Computed values

Si dangling bond (backed by two O and one Si) with added S near the interface of SiO2 on Si(001) (model 2), in the amorphous SiO₂, 0.9 Å away from interface 1 by DFT-r2SCAN (remark: one site in one model; a lower structure may be missing; the passivant also bonds to other atoms; includes a wider rearrangement of the stack; its rebonding leaves an atom further out short of a bond; the same calculation in HSE06 missed its lab check) => E_t − E_v (0/-1), Si 0.15 eV
O vacancy near the interface of HfO2/SiO2 on Si(001) (model 2), 4.6 Å into amorphous HfO₂ from interface 3 (the second SiO₂/HfO₂ interface), site bonded to 3 Hf by DFT-HSE06 (remark: one site in one model; one charge is only metastable; the glass itself may hold the carrier; a lower structure may be missing; this method missed its lab check) => E_t − E_v (+2/0), Si 1.44 eV, depth of the (+2/0) transition level below the Si conduction band edge -0.31 eV, E(+2/0) − E_V, with E_V of amorphous HfO₂ 4.52 eV, E_CBM(a-HfO₂) − ε(+2/0) 1.03 eV, E(+2/0) − E_V, with E_V of amorphous SiO₂ 5.03 eV, E_CBM(a-SiO₂) − ε(+2/0) 2.45 eV
near-interface Si vacancy in Si₄O₅N₂/Si(001), 1.0 Å into the Si from interface 1, at a site bonded to 1 O + 3 Si by TASK (remark: one site in one model; one charge is only metastable; its rebonding leaves an atom further out short of a bond; the same calculation in HSE06 missed its lab check) => E_t − E_v (+2/+1), Si -0.50 eV